DFT results

crystal & space group & system & functional & remark & result \\
\hline
Ge1 Pb3 Sn2 & Imm2, No. 44 & under +3% shear between [100] and [010] & PBE & - & electronic density of states near the Fermi level (within about 0.2 eV) 0.256 states/eV per atom; total energy per atom referenced to zero strain 0.966 meV atom⁻¹; shear stress 0.268 GPa \\
As1 Cu2 P1 Pb1 & P4mm, No. 99 & at p = 2 GPa & PBE & - & electronic density of states near the Fermi level (within about 0.2 eV) 0.353 states/eV per atom \\
Al1 Ge1 H1 Pb1 & P3m1, No. 156 & - & PBE & - & electronic density of states near the Fermi level (within about 0.2 eV) 0.127 states/eV per atom \\
TaNb3C2N2 & Pmm2 & +1% biaxial strain in the (001) plane & r2SCAN & - & electronic density of states near the Fermi level (within about 0.2 eV) 0.539 states/eV per atom; total energy per atom referenced to zero strain 4.819 meV atom⁻¹; mean in-plane normal stress in the tension-positive convention 6.942 GPa \\
Cu1 S1 Se1 Zn1 & P3m1, No. 156 & +2% (10-10) biaxial strain & PBEsol & - & electronic density of states near the Fermi level (within about 0.2 eV) 0.491 states/eV per atom; average electron speed at the Fermi level 3.794 10⁵ m/s \\
Nb1 Ru1 & P6_3/mmc, No. 194 & - & PBE & - & electronic density of states near the Fermi level (within about 0.2 eV) 0.764 states/eV per atom; average electron speed at the Fermi level 5.039 10⁵ m/s \\
Nb2CN & Imm2 & +1.5% biaxial strain in the (001) plane, other dimensions held & LDA & - & electronic density of states near the Fermi level (within about 0.2 eV) 0.546 states/eV per atom; average electron speed at the Fermi level 3.249 10⁵ m/s \\
C1 Hf1 N1 Ti1 & P3m1, No. 156 & - & PW91 & - & electronic density of states near the Fermi level (within about 0.2 eV) 0.393 states/eV per atom; average electron speed at the Fermi level 4.054 10⁵ m/s \\
As1 Cl1 Fe1 Pd1 & Pmm2, No. 25 & constrained to the FeNiAsCl lattice & PBEsol & - & electronic density of states near the Fermi level (within about 0.2 eV) 0.633 states/eV per atom; average electron speed at the Fermi level 2.691 10⁵ m/s; spin polarization ratio near the Fermi energy -28.61 %; largest on-site spin moment 2.998 μ_B \\
HfZr3C4 & C2/m & +3% biaxial strain in the (010) plane & RPBE & - & electronic density of states near the Fermi level (within about 0.2 eV) 0.150 states/eV per atom; total energy per atom referenced to zero strain 33.91 meV atom⁻¹; mean in-plane normal stress in the tension-positive convention 13.09 GPa \\
C1 N3 Nb2 Ta2 & P-6m2, No. 187 & - & PBE & doubtful & electronic density of states near the Fermi level (within about 0.2 eV) 0.383 states/eV per atom \\
Ge1 Re1 Ti1 & P-62m, No. 189 & under uniaxial strain of +2% in the [11-20] direction & LDA & doubtful: the k-mesh, or the interpolation on it, may be too coarse & electronic density of states near the Fermi level (within about 0.2 eV) 0.241 states/eV per atom \\
Cu1 In1 O3 & R3m, No. 160 & - & revPBE & - & electronic density of states near the Fermi level (within about 0.2 eV) 0.341 states/eV per atom \\
CsCl-type MgPd & Pm-3m & - & PBEsol & - & electronic density of states near the Fermi level (within about 0.2 eV) 0.411 states/eV per atom \\
Co1 Fe1 Ni1 Pt1 & Pmmm, No. 47 & under +1.5% shear between [010] and [100] & WC & - & electronic density of states near the Fermi level (within about 0.2 eV) 0.709 states/eV per atom; average electron speed at the Fermi level 3.592 10⁵ m/s; spin polarization ratio near the Fermi energy -40.08 %; largest on-site spin moment 2.871 μ_B \\
La2Co3Cu3 & Pmmm & +2.4% biaxial strain in the (001) plane & PBEsol & doubtful & electronic density of states near the Fermi level (within about 0.2 eV) 0.685 states/eV per atom \\
B2 PdCu & - & - & LAK & doubtful & electronic density of states near the Fermi level (within about 0.2 eV) 0.472 states/eV per atom \\
C3 Ta2 V1 & Immm, No. 71 & +1.5% (100) biaxial strain & LDA & - & electronic density of states near the Fermi level (within about 0.2 eV) 0.428 states/eV per atom; mean in-plane normal stress in the tension-positive convention 10.03 GPa \\
ordered In0.5Ga0.5FeO3 & P-3m1, No. 164 & ferromagnetic order & PBEsol & - & electronic density of states near the Fermi level (within about 0.2 eV) 0.600 states/eV per atom; spin polarization ratio near the Fermi energy -83.27 %; largest on-site spin moment 2.311 μ_B \\
C54 TiSi2 & Fddd, No. 70 & +3% (010) biaxial strain & r2SCAN & - & electronic density of states near the Fermi level (within about 0.2 eV) 0.366 states/eV per atom; total energy per atom referenced to zero strain 33.64 meV atom⁻¹; mean in-plane normal stress in the tension-positive convention 11.89 GPa \\
CuSn4 & Ccce & - & PBEsol & - & electronic density of states near the Fermi level (within about 0.2 eV) 0.431 states/eV per atom \\
Hg1 Se1 Sn1 Te1 & Pm, No. 6 & - & LDA & - & electronic density of states near the Fermi level (within about 0.2 eV) 0.441 states/eV per atom \\
layered perovskite Sr2VO4 & - & - & WC & - & electronic density of states near the Fermi level (within about 0.2 eV) 0.316 states/eV per atom; spin polarization ratio near the Fermi energy 83.03 %; largest on-site spin moment 0.719 μ_B \\
C3 Hf1 Nb1 Ta1 & I4mm, No. 107 & - & LAK & - & electronic density of states near the Fermi level (within about 0.2 eV) 0.309 states/eV per atom \\
AuCuIn2 & P-3m1 & - & revPBE+D3(BJ) & - & electronic density of states near the Fermi level (within about 0.2 eV) 0.424 states/eV per atom; average electron speed at the Fermi level 10.07 10⁵ m/s \\
Co1 Mn2 Ni1 & P2/m, No. 10 & +1.2% (001) biaxial strain & r2SCAN & - & electronic density of states near the Fermi level (within about 0.2 eV) 1.589 states/eV per atom; average electron speed at the Fermi level 2.602 10⁵ m/s \\
GeNbCSn & Pmm2 & - & PBE & - & electronic density of states near the Fermi level (within about 0.2 eV) 0.599 states/eV per atom; average electron speed at the Fermi level 4.377 10⁵ m/s \\
Au1 O6 Pb2 Ta1 & Fm-3m, No. 225 & - & PBEsol & - & electronic density of states near the Fermi level (within about 0.2 eV) 0.264 states/eV per atom \\
Fe1 Mn1 Ni3 Pt3 & P-4m2, No. 115 & constrained to the MnFeCo3Ni3 lattice & WC & - & electronic density of states near the Fermi level (within about 0.2 eV) 1.200 states/eV per atom; spin polarization ratio near the Fermi energy 1.12 %; largest on-site spin moment 2.571 μ_B \\
Ga2CCl2 & P-3m1 & - & rVV10 & - & electronic density of states near the Fermi level (within about 0.2 eV) 0.118 states/eV per atom \\
antifluorite Mg2Sn & - & - & PBEsol & doubtful & electronic density of states near the Fermi level (within about 0.2 eV) 0.081 states/eV per atom \\
Mo1 S2 & R-3m, No. 166 & - & non-SCC DFTB+LJ (tight binding) & - & electronic density of states near the Fermi level (within about 0.2 eV) 0.407 states/eV per atom; average electron speed at the Fermi level 4.688 10⁵ m/s \\